Relaxed structures from a DFT study of N on As's site at the As core of the 90° Shockley partial in GaAs (F-43m)

They can include metastable forms and reference structures, such as a clean host or a free molecule. Learned potentials proposed many of the starting structures, and made any amorphous part.

The defect in the dipole's cell (As287Ga288N, charge +2), relaxed in r2SCAN:
576
Lattice="19.6274 -19.6999 0.0151 21.968 19.6999 -0.0305 0 0 16.0337" pbc="T T T"
Ga 22.724 -15.986 0.008
As 22.624 -13.533 0.005
Ga 18.001 -12.707 0.008
As 10.982 -10.263 0.019
As 17.972 -10.246 0.006
As 24.88 -10.23 0.001
Ga 20.293 -9.429 0.004
As 20.331 -6.97 0.005
As 27.207 -6.982 -0.003
Ga 29.514 -6.185 0.017
Ga 8.6 -6.13 0.015
Ga 15.704 -6.142 0.003
Ga 22.65 -6.149 0.002
As 8.508 -3.665 0.018
As 15.831 -3.682 0.002
Ga 3.808 -2.874 0.009
Ga 18.195 -2.87 0.006
As 18.525 -0.423 0.004
Ga 1.11 0.422 0.006
As 35.445 2.819 -0.004
As 21.141 2.873 -0.002
As 14.349 3.013 -0.004
Ga 23.476 3.705 -0.006
Ga 37.755 3.71 -0.019
Ga 16.643 3.759 -0.001
As 30.604 6.082 0.023
As 16.707 6.192 0.006
As 23.584 6.159 -0.002
Ga 32.938 6.945 -0.005
Ga 19.005 6.994 -0.001
Ga 25.917 6.964 0.001
As 19.022 9.44 0.003
As 25.951 9.428 -0.002
Ga 14.423 10.214 0.022
Ga 28.276 10.249 0.008
Ga 21.322 10.263 -0.007
As 21.279 12.719 -0.013
As 28.25 12.718 -0.008
Ga 16.68 13.469 -0.017
Ga 23.584 13.537 -0.015
As 23.468 15.996 -0.027
As 3.463 -0.417 0.058
Ga 7.895 0.43 0.069
Ga 30.589 3.591 0.069
As 14.398 12.649 0.066
Ga 31.856 -3.043 0.198
Ga 13.899 0.628 0.248
As 32.423 -0.651 0.715
Ga 11.623 0.626 1.333
As 34.717 -0.624 1.733
Ga 12.178 -6.063 1.948
As 12.24 -3.573 1.864
As 28.794 -0.49 1.941
Ga 24.331 0.418 1.931
As 10.965 2.945 1.902
As 16.983 -16.818 2.004
Ga 19.286 -15.982 2.01
As 19.17 -13.531 2.009
As 26.042 -13.499 1.991
Ga 14.472 -12.746 2.013
Ga 21.473 -12.709 2.007
As 14.469 -10.263 2.008
As 21.439 -10.256 2.007
As 28.304 -10.251 1.993
Ga 30.61 -9.493 2.001
Ga 9.818 -9.404 2.027
Ga 16.804 -9.433 2.013
Ga 23.74 -9.431 2.008
As 30.599 -7.071 2.009
As 16.846 -6.963 2.019
As 23.772 -6.98 2.006
As 9.83 -6.908 2.015
Ga 19.185 -6.152 2.012
Ga 26.078 -6.18 1.999
As 5.018 -3.678 2.023
As 19.332 -3.691 2.011
As 26.175 -3.725 1.996
Ga 35.092 -3.042 2
Ga 21.68 -2.863 1.989
Ga 28.474 -2.944 1.971
Ga 14.681 -2.817 1.988
As 21.975 -0.413 1.982
Ga 17.488 0.432 2.026
Ga 39.274 0.43 1.961
As 4.237 2.875 1.998
As 17.713 2.881 2.006
As 24.641 2.863 1.984
Ga 27.02 3.642 1.988
Ga 34.157 3.568 2.002
Ga 20.024 3.704 2.005
Ga 6.487 3.766 1.962
Ga 13.207 3.846 1.973
As 27.095 6.116 1.995
As 34.103 6.068 1.991
As 20.127 6.158 2.005
As 13.258 6.266 1.995
Ga 29.441 6.925 2.034
Ga 8.699 7.021 1.951
Ga 15.572 6.994 2.01
Ga 22.439 6.984 2.003
As 15.574 9.427 2.023
As 22.472 9.442 2.001
As 29.465 9.417 2.01
Ga 17.866 10.246 2.004
Ga 24.79 10.258 2.002
As 17.826 12.693 2
As 24.76 12.723 1.994
Ga 20.112 13.524 1.991
Ga 27.078 13.556 1.998
As 19.982 15.978 1.967
Ga 22.269 16.81 1.97
As 21.968 19.271 1.974
Ga 32.887 -6.305 2.116
Ga 7.34 -2.811 2.06
As 15.18 -0.394 2.069
Ga 4.634 0.43 2.056
As 31.712 2.76 2.129
As 32.842 -3.878 2.229
As 7.025 -0.352 2.198
Ga 31.037 0.386 2.443
As 11.757 -0.363 3.671
Ga 11.172 -2.766 3.918
As 38.078 -0.432 3.905
Ga 27.653 0.386 3.905
Ga 35.691 0.413 3.87
Ga 9.855 3.819 3.935
As 9.843 6.245 3.949
As 20.438 -16.823 4.013
Ga 22.725 -15.985 4.015
As 15.678 -13.543 4.012
As 22.615 -13.539 4.013
Ga 17.999 -12.716 4.012
Ga 24.904 -12.714 4.009
As 10.985 -10.269 4.025
As 17.973 -10.257 4.013
As 24.864 -10.271 4.01
Ga 27.158 -9.473 4.002
Ga 13.308 -9.393 4.005
Ga 20.291 -9.438 4.012
As 20.333 -6.98 4.012
As 27.158 -7.043 4.009
As 13.329 -6.901 3.985
Ga 29.464 -6.325 4.013
Ga 22.648 -6.155 4.01
Ga 15.687 -6.112 4.021
Ga 8.671 -6.024 4.025
As 29.449 -3.914 4.006
As 36.225 -3.768 4.027
As 22.775 -3.699 4.007
As 15.796 -3.641 4.032
As 8.692 -3.51 4.027
Ga 3.776 -2.889 4.015
Ga 18.189 -2.852 4.019
Ga 25.089 -2.878 4.003
As 3.45 -0.429 4.015
As 25.351 -0.428 3.975
Ga 1.125 0.424 3.991
Ga 20.875 0.42 4.018
As 28.157 2.809 4.024
As 14.282 2.905 3.966
As 21.157 2.87 4.004
As 35.419 2.854 3.99
As 7.573 2.996 3.987
Ga 16.585 3.702 4.005
Ga 23.495 3.694 3.996
Ga 37.756 3.699 3.973
As 16.677 6.153 4.014
As 23.599 6.155 4
Ga 32.943 6.936 4.005
Ga 12.134 7.034 4.007
Ga 18.981 6.97 4.006
Ga 25.936 6.961 4.003
As 19.005 9.422 4.007
As 25.973 9.437 4
As 12.122 9.457 4.012
Ga 14.436 10.198 4.039
Ga 21.307 10.251 4.003
Ga 28.302 10.282 4.007
As 21.267 12.708 3.997
As 28.305 12.772 3.996
Ga 16.686 13.483 4.016
Ga 23.571 13.526 3.993
As 23.441 15.984 3.982
Ga 18.841 16.814 3.974
As 18.515 -0.405 4.066
Ga 14.058 0.437 4.06
Ga 30.576 3.6 4.126
As 30.6 6.087 4.069
As 14.421 12.624 4.078
Ga 31.661 -3.051 4.233
Ga 8.049 0.611 4.262
As 31.158 -0.648 4.764
Ga 10.32 0.618 5.353
As 28.862 -0.637 5.77
As 34.78 -0.483 5.92
Ga 39.247 0.42 5.921
As 10.941 2.94 5.918
As 16.961 -16.825 6.012
Ga 19.272 -15.992 6.016
As 19.16 -13.538 6.02
As 26.042 -13.497 6.025
Ga 14.51 -12.703 6.017
Ga 21.466 -12.718 6.02
As 21.432 -10.264 6.019
As 28.306 -10.25 6.007
As 14.488 -10.234 6.006
Ga 30.606 -9.47 6.036
Ga 9.819 -9.408 6.028
Ga 16.819 -9.422 6.016
Ga 23.732 -9.441 6.013
As 16.86 -6.96 6.012
As 23.759 -6.993 6.017
As 30.6 -7.045 6.039
As 9.83 -6.912 6.026
Ga 26.065 -6.208 6.02
Ga 12.175 -6.063 6.008
Ga 19.196 -6.149 6.016
As 26.136 -3.763 6.022
As 4.997 -3.704 6.01
As 19.342 -3.693 6.02
As 12.231 -3.569 6.003
Ga 28.431 -3.034 6.036
Ga 21.691 -2.867 6.03
Ga 35.068 -2.947 6.018
Ga 7.311 -2.834 6.012
As 21.986 -0.418 6.021
Ga 4.482 0.434 6.038
Ga 24.313 0.428 6.004
As 4.233 2.886 6.006
As 17.696 2.873 6.011
As 24.625 2.871 6.012
Ga 20.018 3.693 6.003
Ga 26.992 3.659 6.017
Ga 34.238 3.686 6.034
Ga 6.497 3.767 6.018
Ga 13.228 3.752 5.981
As 27.086 6.128 6.02
As 34.158 6.148 6.009
As 13.245 6.198 6.008
As 20.123 6.151 6.008
Ga 8.704 7.016 5.97
Ga 15.553 6.972 6.022
Ga 22.438 6.974 6.003
Ga 29.424 6.955 6.048
As 15.568 9.41 6.043
As 22.47 9.433 6.004
As 29.459 9.436 6.02
Ga 17.864 10.228 6.014
Ga 24.788 10.247 6.001
As 17.833 12.673 6.012
As 24.752 12.71 5.995
Ga 20.112 13.529 6.001
Ga 27.069 13.535 5.994
As 19.985 15.987 5.993
Ga 22.273 16.82 5.99
As 21.975 19.282 5.959
Ga 32.897 -6.291 6.09
Ga 14.646 -2.788 6.054
As 6.78 -0.411 6.099
Ga 17.335 0.431 6.067
As 31.912 2.817 6.147
As 32.856 -3.86 6.165
As 14.934 -0.333 6.194
Ga 32.553 0.437 6.453
As 10.191 -0.394 7.677
Ga 10.829 -2.794 7.919
Ga 27.928 0.343 7.941
Ga 35.931 0.387 7.877
Ga 9.871 3.793 7.936
As 20.435 -16.822 8.022
Ga 22.724 -15.986 8.025
As 15.682 -13.531 8.025
As 22.624 -13.532 8.023
Ga 18.003 -12.705 8.027
Ga 24.905 -12.669 8.017
As 10.982 -10.261 8.036
As 17.974 -10.245 8.026
As 24.88 -10.229 8.019
Ga 13.314 -9.422 8.014
Ga 20.295 -9.428 8.025
Ga 27.181 -9.421 8.008
As 20.334 -6.968 8.026
As 27.208 -6.979 8.027
As 13.355 -6.944 7.992
Ga 29.518 -6.188 8.039
Ga 8.6 -6.13 8.031
Ga 15.704 -6.142 8.018
Ga 22.654 -6.147 8.025
As 36.182 -3.79 8.03
As 8.509 -3.665 8.033
As 15.831 -3.681 8.015
As 22.821 -3.689 8.045
Ga 3.809 -2.874 8.026
Ga 18.195 -2.87 8.02
As 18.524 -0.423 8.019
As 25.518 -0.428 7.952
As 38.227 -0.439 7.961
Ga 1.11 0.422 8.024
Ga 20.852 0.428 8.003
As 28.2 2.8 8.006
As 35.449 2.822 8.017
As 7.626 2.898 8.002
As 21.141 2.873 8.012
As 14.348 3.012 8.014
Ga 23.477 3.705 8.011
Ga 37.758 3.712 8.001
Ga 16.642 3.758 8.014
As 30.604 6.088 8.046
As 9.837 6.224 7.971
As 16.707 6.191 8.023
As 23.584 6.159 8.013
Ga 32.939 6.948 8.014
Ga 12.126 7.028 8.013
Ga 19.005 6.994 8.014
Ga 25.917 6.964 8.016
As 19.023 9.44 8.018
As 25.951 9.428 8.012
As 12.11 9.467 8.039
Ga 14.423 10.214 8.047
Ga 28.276 10.249 8.024
Ga 21.322 10.263 8.008
As 21.28 12.719 8.004
As 28.25 12.719 8.008
Ga 16.68 13.471 8.011
Ga 23.584 13.537 8.001
As 23.469 15.997 7.991
Ga 18.817 16.794 8.004
As 29.549 -3.742 8.137
Ga 25.166 -2.868 8.056
As 3.464 -0.417 8.077
Ga 7.895 0.431 8.087
Ga 30.591 3.599 8.104
As 14.398 12.648 8.086
Ga 31.862 -3.029 8.224
Ga 13.898 0.627 8.262
As 32.424 -0.635 8.732
Ga 11.622 0.624 9.353
As 34.713 -0.616 9.751
As 12.237 -3.575 9.88
As 10.965 2.943 9.921
As 16.988 -16.815 10.023
Ga 19.29 -15.979 10.028
As 19.174 -13.528 10.028
As 26.047 -13.488 10.009
Ga 14.471 -12.747 10.03
Ga 21.477 -12.705 10.026
As 14.468 -10.263 10.025
As 21.445 -10.253 10.026
As 28.306 -10.233 10.011
Ga 9.818 -9.403 10.044
Ga 16.802 -9.433 10.031
Ga 23.747 -9.426 10.028
As 16.842 -6.963 10.036
As 23.773 -6.978 10.028
As 9.829 -6.908 10.031
Ga 19.18 -6.152 10.029
Ga 26.075 -6.174 10.035
Ga 12.177 -6.064 9.964
As 5.022 -3.677 10.039
As 19.313 -3.691 10.034
Ga 21.653 -2.859 10.019
Ga 14.676 -2.82 10
As 28.822 -0.59 10.02
As 21.967 -0.41 10
Ga 17.485 0.432 10.039
Ga 24.326 0.422 9.955
Ga 39.277 0.433 9.981
As 4.24 2.881 10.015
As 17.713 2.881 10.021
As 24.636 2.868 10.005
Ga 34.158 3.568 10.022
Ga 20.023 3.706 10.019
Ga 27.013 3.654 10.014
Ga 6.49 3.774 9.98
Ga 13.209 3.839 9.995
As 27.091 6.125 10.015
As 34.102 6.068 10.009
As 20.128 6.158 10.019
As 13.264 6.257 10.024
Ga 8.703 7.034 9.972
Ga 15.575 6.993 10.029
Ga 22.439 6.986 10.017
As 15.579 9.426 10.043
As 22.473 9.444 10.015
As 29.464 9.42 10.028
Ga 17.871 10.242 10.023
Ga 24.79 10.262 10.015
As 17.829 12.689 10.021
As 24.762 12.725 10.009
Ga 20.115 13.522 10.011
Ga 27.08 13.557 10.015
As 19.996 15.977 9.998
Ga 22.279 16.813 9.993
As 21.972 19.274 9.994
Ga 30.588 -9.42 10.062
As 30.562 -6.968 10.092
Ga 32.877 -6.296 10.123
As 26.263 -3.733 10.083
Ga 35.039 -3.033 10.061
Ga 7.343 -2.81 10.076
As 15.177 -0.398 10.083
Ga 4.636 0.434 10.073
Ga 29.438 6.931 10.054
As 7.026 -0.351 10.216
As 31.714 2.753 10.155
As 32.761 -3.876 10.287
Ga 28.638 -3.106 10.356
Ga 31.033 0.377 10.473
As 11.758 -0.366 11.69
Ga 11.172 -2.768 11.936
As 38.074 -0.429 11.922
Ga 27.648 0.388 11.907
Ga 35.686 0.417 11.884
As 20.448 -16.813 12.031
Ga 22.736 -15.97 12.032
As 15.678 -13.543 12.029
As 22.633 -13.519 12.03
Ga 17.999 -12.715 12.029
Ga 24.925 -12.679 12.026
As 10.982 -10.271 12.042
As 17.972 -10.256 12.03
As 24.904 -10.224 12.028
Ga 13.304 -9.396 12.022
Ga 20.291 -9.438 12.029
Ga 27.209 -9.399 12.02
As 20.327 -6.981 12.029
As 13.326 -6.904 12.002
As 27.236 -6.942 12.029
Ga 22.64 -6.154 12.026
Ga 15.682 -6.114 12.037
Ga 8.672 -6.023 12.042
Ga 29.469 -5.905 12.04
As 36.22 -3.774 12.045
As 22.759 -3.7 12.023
As 15.781 -3.643 12.048
As 8.693 -3.509 12.045
Ga 3.784 -2.886 12.032
Ga 18.166 -2.851 12.035
Ga 25.073 -2.893 12.019
As 3.454 -0.426 12.032
As 25.344 -0.435 11.989
Ga 1.13 0.432 12.009
Ga 20.864 0.426 12.032
As 28.149 2.81 12.039
As 14.287 2.894 11.983
As 21.151 2.874 12.019
As 35.421 2.857 12.007
As 7.575 2.999 12.004
Ga 16.588 3.7 12.022
Ga 23.487 3.702 12.011
Ga 37.758 3.701 11.99
Ga 9.857 3.823 11.953
As 16.682 6.15 12.031
As 9.845 6.25 11.966
As 23.596 6.162 12.016
Ga 32.94 6.933 12.023
Ga 12.132 7.044 12.024
Ga 18.985 6.967 12.023
Ga 25.93 6.975 12.017
As 19.012 9.418 12.023
As 25.971 9.447 12.016
As 12.124 9.472 12.029
Ga 21.311 10.249 12.02
Ga 28.302 10.286 12.024
As 21.272 12.706 12.014
As 28.306 12.774 12.013
Ga 16.68 13.476 12.032
Ga 23.575 13.527 12.01
As 23.452 15.984 12
Ga 18.836 16.819 11.991
N 29.487 -3.872 12.054
As 18.506 -0.405 12.082
Ga 14.06 0.43 12.078
Ga 30.568 3.597 12.141
As 30.597 6.085 12.086
Ga 14.44 10.209 12.054
As 14.411 12.633 12.092
Ga 31.354 -3.18 12.227
Ga 8.051 0.614 12.278
As 31.119 -0.716 12.765
Ga 10.322 0.618 13.371
Ga 28.559 -3.165 13.71
As 28.836 -0.706 13.733
As 34.771 -0.484 13.93
Ga 39.245 0.421 13.937
As 10.943 2.939 13.933
As 16.964 -16.824 14.028
Ga 19.274 -15.99 14.033
As 19.163 -13.537 14.036
As 26.047 -13.487 14.041
Ga 14.504 -12.711 14.034
Ga 21.469 -12.716 14.035
As 21.435 -10.263 14.034
As 14.483 -10.24 14.023
As 28.31 -10.234 14.023
Ga 9.818 -9.407 14.045
Ga 16.815 -9.425 14.032
Ga 23.737 -9.439 14.027
Ga 30.587 -9.402 14.012
As 16.854 -6.963 14.029
As 23.754 -6.994 14.03
As 30.57 -6.95 14.001
As 9.829 -6.913 14.044
Ga 19.188 -6.151 14.032
Ga 26.055 -6.211 14.021
Ga 12.174 -6.064 14.026
As 26.212 -3.779 13.975
As 5 -3.703 14.029
As 19.32 -3.694 14.03
As 12.229 -3.57 14.023
Ga 21.659 -2.864 14.03
Ga 35.004 -2.948 13.989
Ga 7.313 -2.833 14.03
As 21.974 -0.416 14.032
Ga 24.299 0.435 14.005
As 4.237 2.891 14.023
As 17.696 2.872 14.03
As 24.617 2.877 14.023
Ga 13.232 3.744 13.992
Ga 20.018 3.694 14.023
Ga 26.978 3.681 14.015
Ga 34.225 3.669 14.047
Ga 6.5 3.775 14.034
As 27.08 6.144 14.029
As 34.15 6.136 14.025
As 13.252 6.189 14.011
As 20.124 6.151 14.027
Ga 8.709 7.027 13.984
Ga 15.556 6.973 14.035
Ga 22.438 6.975 14.021
As 22.471 9.434 14.023
As 29.458 9.437 14.037
Ga 17.869 10.224 14.028
Ga 24.788 10.249 14.02
As 17.835 12.669 14.024
As 24.754 12.712 14.013
Ga 20.114 13.528 14.014
Ga 27.071 13.536 14.012
As 19.993 15.987 13.999
Ga 22.279 16.822 14.001
As 21.976 19.284 13.973
Ga 32.89 -6.282 14.115
As 32.77 -3.857 14.123
Ga 14.642 -2.79 14.076
As 6.781 -0.411 14.114
Ga 4.485 0.438 14.054
Ga 17.333 0.43 14.086
As 31.901 2.779 14.148
Ga 29.423 6.957 14.063
As 15.572 9.411 14.055
As 14.933 -0.336 14.214
Ga 32.531 0.386 14.454
As 10.189 -0.394 15.694
Ga 10.829 -2.793 15.938
As 25.501 -0.429 15.947
Ga 27.895 0.365 15.893
Ga 35.922 0.384 15.892
Ga 9.871 3.793 15.949
As 20.435 -16.823 16.038
As 15.68 -13.533 16.041
Ga 24.905 -12.67 16.035
Ga 13.313 -9.423 16.031
Ga 27.181 -9.424 16.029
As 13.355 -6.946 16.01
As 36.175 -3.792 15.988
As 22.815 -3.691 16.014
As 29.547 -3.737 15.95
Ga 25.158 -2.873 15.993
As 38.221 -0.439 15.973
Ga 20.852 0.427 16.02
As 28.191 2.814 15.983
As 7.626 2.897 16.017
As 9.837 6.224 15.982
Ga 12.127 7.025 16.001
As 12.112 9.463 15.996
Ga 18.81 16.794 15.993
